PBEsol + Landauer transport predicts that the Al-doped Σ3 (111)[1-10] coherent twin grain boundary of fcc Rh (substitutional solute on the Rh site, 3.2 atoms nm⁻²) (remark: the same calculation in r2SCAN missed its lab check on pure metals' clean boundaries; may not be converged) has a solute-induced increase in specific grain boundary resistance of 0.228 fΩ m², a resistance-area product of 0.306 fΩ m², an average electron reflection coefficient of 40.3 % and an area-normalized Landauer conductance of 1.315 ×10¹⁵ S/m².